Computed values

compound & case & theory & remark & result \\
\hline
the gas-phase dissociative electron attachment e⁻ + IrCp(thf) → Ir(thf) + Cp⁻ & thf: tetrahydrofuran & B2GP-PLYP-D3(BJ)//ωB97X-D3(BJ) & not checked against measurements; includes a large, rough spin-orbit shift; a ground state's spin is unsure & thermochemical threshold energy at 0 K 1.89 eV \\
gas-phase reaction ZnMe(dmp) → ZnMe + dmp & dmp: 3-dimethylaminopropyl & CCSD(T)//PBE0-D3(BJ) & not checked against measurements & bond dissociation enthalpy at 298 K 350.6 kJ/mol \\